{"compound": "tetragonal tin monoxide", "system": "oxygen divacancy (V(O)–V(O)), charge +2, atom: Sn with 2 O at 2.18 to 2.20 Å, 2.1 Å from the defect", "method": "r²SCAN ΔSCF", "remark": "such values missed their lab check, which had only other elements", "initial-state component of the tin 3d XPS chemical shift, referenced to the defect-free host [eV]": 0.24}
{"compound": "diamond-cubic germanium", "system": "Sn–vacancy pair (V(Ge)–Sn(Ge)), at the measured lattice, charge -2, atom: Sn with 6 Ge at 2.84 to 2.85 Å, part of the defect", "method": "r²SCAN ΔSCF", "remark": "such values missed their lab check, which had only other elements; one k-point can split like atoms by about 0.3 eV", "initial-state component of the Sn 3d XPS chemical shift, referenced to tin substituting for germanium in the 0 charge state [eV]": -0.23}